Calculated properties

Compound & Space group & System & Theory & Remark & Result \\
\hline
molybdenum hemicarbide (Mo2C) & Pbcn, No. 60 & Ag on the C site (Ag_C), element-rich limits at μi = μi(pure element) or where a vacancy formation energy reaches zero, other compounds neglected & r2SCAN & not checked against measurements & Ag impurity formation energy in the Mo-rich limit, referenced to bulk Ag 6.89 eV; Ag impurity formation energy in the C-rich limit, referenced to bulk Ag 7.40 eV \\
amorphous Y2Si2O7 & - & one Kr atom, at one cell's lowest site, centred 2 Å from the nearest atom of the undisturbed glass, closest contact Kr to O 2.89 Å & rev-vdW-DF2 on r2SCAN+rVV10 geometries & not checked against measurements; a learned potential made the glass; bonds of the glass change & solution energy E_sol (gas-phase reference, negative = bound) 1.07 eV \\
interstitial Ge in amorphous Si2N2O & - & charge state 0, ground-state site in each structural model, averaged over models & PBEsol on r2SCAN geometries & not checked against measurements; a learned potential made the glass; the guest binds to a flaw of the glass in some cells & incorporation energy with respect to bulk Ge 1.32 eV; E_sol vs. isolated Ge atom -2.83 eV \\
interstitial La in amorphous GeO2 & - & charge state 0, ground-state site in each structural model, averaged over models & r2SCAN+rVV10 on r2SCAN geometries & not checked against measurements; a learned potential made the glass; charge or spin leaves the guest in some cells & incorporation energy with respect to bulk La -5.11 eV; E_sol vs. isolated La atom -9.32 eV \\
RuSi & Pm-3m & Mo on Ru's site, rich limits set by the pure elements or spontaneous vacancies, ignoring other compounds & optB86b-vdW on r2SCAN geometries & not checked against measurements; may not be converged with the cell's size & Mo impurity formation energy in the Ru-rich limit, referenced to bulk Mo 0.07 eV; Mo impurity formation energy in the Si-rich limit, referenced to bulk Mo -0.53 eV \\
tantalum(IV) carbide (TaC) & Fm-3m, No. 225 & Ga on the C site (Ga_C) & optB86b-vdW on r2SCAN geometries & not checked against measurements & solution energy of Ga relative to bulk Ga and diamond 4.43 eV \\
RhAl & Pm-3m & interstitial I, most stable site, I next to 2 Al and 4 Rh, host Al displaced off the lattice sites, I taken from HI with release of H2 & r2SCAN+rVV10 on rescaled r2SCAN geometries & not checked against measurements; the small cell strains the interstitial, raising its energy & solution energy E_sol excluding zero-point energy 12.55 eV; E_sol incl. r2SCAN ZPE 12.59 eV \\
TiSi2 & Cmcm & Ir on Ti's site & RPBE on r2SCAN geometries & not checked against measurements & dissolution energy of Ir with elemental bulk Ir and Ti as reference states 2.20 eV \\
an extra Au atom in amorphous W64B20N16 & - & relaxed from the largest voids, mean over sites & r2SCAN & not checked against measurements; a learned potential made the glass; the glass settled further at some sites & incorporation energy with respect to bulk Au 1.38 eV \\
interstitial Ru in amorphous Ge2As3Se5 & - & in charge state -1, EF = (E_VBM + E_CBM)/2, averaged over the most favourable site per cell & HSE06 on r2SCAN geometries & not checked against measurements; a learned potential made the glass; the guest binds to a flaw of the glass in some cells; the glass settled further in some cells & E_sol vs. isolated Ru atom -5.32 eV \\
an extra V atom in amorphous Ti47N33O20 & - & relaxed from the largest voids, mean over sites & PBEsol on r2SCAN geometries & not checked against measurements; a learned potential made the glass; an estimate, as the glass settled further at some sites & incorporation energy with respect to bulk V 0.12 eV \\
trinickel silicide (Ni3Si) & Pm-3m, No. 221 & vanadium on the Si site, element-rich limits at μi = μi(pure element) or where a vacancy formation energy reaches zero, other compounds neglected & RPBE on r2SCAN geometries & not checked against measurements & V impurity formation energy in the Ni-rich limit, referenced to bulk V -0.81 eV; V impurity formation energy in the Si-rich limit, referenced to bulk V 0.89 eV \\
platinum dialuminide (PtAl2) & Fm-3m, No. 225 & B at a vacancy trap on the Pt sublattice, B uptake from B2H6 with H2 evolution, at a site bordered by 8 Al, counting the cost of creating the vacancy by moving one Pt to its elemental phase & r2SCAN+rVV10 on rescaled r2SCAN geometries & not checked against measurements & solution energy E_sol excluding zero-point energy 2.67 eV; E_sol incl. r2SCAN ZPE 2.30 eV \\
divanadium nitride (V2N) & P-31m, No. 162 & Ge on the vanadium site (Ge_V), element-rich limits at μi = μi(pure element) or where a vacancy formation energy reaches zero, other compounds neglected & optB86b-vdW on r2SCAN geometries & not checked against measurements & Ge impurity formation energy in the V-rich limit, referenced to bulk Ge 3.42 eV; Ge impurity formation energy in the N-rich limit, referenced to bulk Ge 1.77 eV \\
interstitial Ge in amorphous Zr2Al2O7 & - & in charge state +2, EF = (E_VBM + E_CBM)/2, averaged over the most favourable site per cell & r2SCAN+rVV10 on r2SCAN geometries & not checked against measurements; a learned potential made the glass & incorporation energy with respect to bulk Ge 0.98 eV; E_sol vs. isolated Ge atom -3.08 eV \\
titanium(IV) carbide (TiC) & Fm-3m, No. 225 & Cl at a vacancy trap on the Ti sublattice, Cl at Ti vacancy, 5 Ti and 6 C neighbours, host C displaced off lattice sites, vacancy formation included, Cl from HCl releasing H2, elemental Ti reference & PBEsol on rescaled r2SCAN geometries & not checked against measurements & solution energy E_sol excluding zero-point energy 6.19 eV; E_sol incl. r2SCAN ZPE 6.21 eV \\
niobium disilicide (NbSi2) & P6222, No. 180 & interstitial Cd atom (Cd_i) & RPBE on r2SCAN geometries & not checked against measurements; it pushes an atom of Si off its site & E_sol(Cd) vs. bulk Cd 5.32 eV \\
interstitial Rh in amorphous Hf2Si2O5N2 & - & in charge state +2, EF = (E_VBM + E_CBM)/2, averaged over the most favourable site per cell & DD-PBE0 on r2SCAN geometries & not checked against measurements; a learned potential made the glass & E_sol vs. isolated Rh atom -2.35 eV \\
molybdenum mononitride (MoN) & Pnma, No. 62 & interstitial Os atom (Os_i) & r2SCAN & not checked against measurements; the perfect host can distort, which makes this less sure & E_sol(Os) vs. bulk Os 8.39 eV \\
single Y impurity in hydrogenated a-SiC with 42% H & - & in charge state +3, EF = (E_VBM + E_CBM)/2, averaged over the most favourable site per cell & HSE06 on r2SCAN geometries & not checked against measurements; the glass is a bond-switching model; the glass settled further in some cells & E_sol vs. isolated Y atom -0.06 eV \\
single Ge impurity in hydrogenated a-SiC with 42% H & - & charge state 0, ground-state site in each structural model, averaged over models & r2SCAN+rVV10 on r2SCAN geometries & not checked against measurements; the glass is a bond-switching model & incorporation energy with respect to bulk Ge 0.92 eV; E_sol vs. isolated Ge atom -3.14 eV \\
Ti2AlN & P63/mmc, No. 194 & Bi on the N site (Bi_N) & optB86b-vdW on r2SCAN geometries & not checked against measurements & dissolution energy of Bi with bulk Bi and N2 as reference states 11.42 eV \\
niobium subnitride (Nb2N) & P-31m, No. 162 & Ti on the Nb site (Ti_Nb), element-rich limits at μi = μi(pure element) or where a vacancy formation energy reaches zero, other compounds neglected & r2SCAN & not checked against measurements & Ti impurity formation energy in the Nb-rich limit, referenced to bulk Ti -0.77 eV; Ti impurity formation energy in the N-rich limit, referenced to bulk Ti -2.34 eV \\
gold dialuminide (AuAl2) & Fm-3m, No. 225 & W on the Al site (W_Al) & RPBE on r2SCAN geometries & not checked against measurements & dissolution energy of W with elemental bulk W and Al as reference states 3.24 eV \\
Ru2Al3 & I4/mmm & Br trapped at a vacancy of Ru, Br next to 4 Ru and 5 Al, one Al atom moved from its own site to a site of Ru, including the vacancy's formation, Br taken from Br2 gas, removed Ru referred to the pure element & RPBE on rescaled r2SCAN geometries & not checked against measurements & solution energy E_sol excluding zero-point energy 4.45 eV; E_sol incl. r2SCAN ZPE 4.48 eV \\
pentatitanium trisilicide (Ti5Si3) & P63/mcm, No. 193 & Os on the Ti site (Os_Ti), energetically preferred site among the inequivalent ones & RPBE on r2SCAN geometries & not checked against measurements & dissolution energy of Os with elemental bulk Os and Ti as reference states 0.24 eV \\
metallic silver (Ag) & Fm-3m, No. 225 & Ir on a lattice site (Ir_Ag) & optB86b-vdW on r2SCAN geometries & not checked against measurements & E_sol(Ir) vs. bulk Ir 1.25 eV \\
Ta4N3 & I4/mmm, No. 139 & Hf on the Ta site (Hf_Ta), defect rock-salt structure with ordered vacancies, lowest of the crystallographically distinct sites & optB86b-vdW on r2SCAN geometries & not checked against measurements & dissolution energy of Hf with elemental bulk Hf and Ta as reference states -1.19 eV \\
moly disilicide (MoSi2) & I4/mmm, No. 139 & interstitial Sb atom (Sb_i) & RPBE on r2SCAN geometries & not checked against measurements; may not be converged with the cell's size; it pushes an atom of Si off its site & E_sol(Sb) vs. bulk Sb 7.23 eV \\
interstitial La in amorphous CaMgSi2O6 & - & in charge state +3, EF = (E_VBM + E_CBM)/2, averaged over the most favourable site per cell & r2SCAN+rVV10 on r2SCAN geometries & not checked against measurements; a learned potential made the glass & incorporation energy with respect to bulk La -4.59 eV; E_sol vs. isolated La atom -8.81 eV \\
OsAl & Pm-3m, No. 221 & Mo on the Al site (Mo_Al) & optB86b-vdW on r2SCAN geometries & not checked against measurements & dissolution energy of Mo with elemental bulk Mo and Al as reference states 0.50 eV \\
interstitial Mg in amorphous NbN & - & relaxation started from the biggest holes in the network, averaged over sites & r2SCAN & not checked against measurements; a learned potential made the glass; an estimate, as the glass settled further at some sites; the glass settled further at some sites & incorporation energy with respect to bulk Mg 0.09 eV \\